First-principles data

* am-InGaZnO₄, O atom (bonded to 1 Ga and 3 Zn; to 2 In, 1 Ga and 1 Zn without the defect; 3.64 Å from the defect) at an O vacancy holding one H (charge +1; as H on metal; the missing O was bonded to 1 Ga and 2 Zn; nearest metals Zn at 1.9 Å, Zn at 2.1 Å, Ga at 2.1 Å, Zn at 2.8 Å and In at 3.3 Å): DFT-r2SCAN (remark: such values missed their lab check; a learned potential made the glass; includes a lasting rearrangement of the glass; the sign means little, as η is near 1) quadrupole coupling C_Q of ¹⁷O -2.91 MHz, field-gradient asymmetry η 0.95